DFT results

## Y3CuTe2 [C2/m]
r2SCAN+rVV10 results
elastic constant C$_{44}$: 40.5 GPa
elastic constant C$_{55}$: 39.8 GPa
elastic constant C$_{66}$: 26.9 GPa
elastic constant C$_{15}$: -19.0 GPa
elastic constant C$_{25}$: 18.7 GPa
elastic constant C$_{35}$: -1.2 GPa

## IrTa$_7$ [Pm$\bar{3}$, cubic]
r2SCAN results
elastic constant C$_{11}$: 390 GPa
elastic constant C$_{12}$: 149 GPa
elastic constant C$_{44}$: 84.2 GPa

## Sc$_2$LaS$_4$ [Cmcm, orthorhombic]
r2SCAN results
elastic constant C$_{11}$: 158 GPa
elastic constant C$_{12}$: 61.4 GPa
elastic constant C$_{13}$: 50.8 GPa
elastic constant C$_{22}$: 125 GPa
elastic constant C$_{23}$: 59.2 GPa
elastic constant C$_{33}$: 135 GPa

## Zn$_3$Au$_7$ [C2/m, monoclinic]
r2SCAN results
elastic constant C$_{11}$: 169 GPa
elastic constant C$_{12}$: 139 GPa
elastic constant C$_{13}$: 105 GPa
elastic constant C$_{22}$: 158 GPa
elastic constant C$_{23}$: 127 GPa
elastic constant C$_{33}$: 182 GPa